DFT results

FeNi9 (P-6m2) by EAM (force field) => lowest q = 0 optical phonon frequency ν$_{opt}$ (minus sign if imaginary) 36.84 cm-1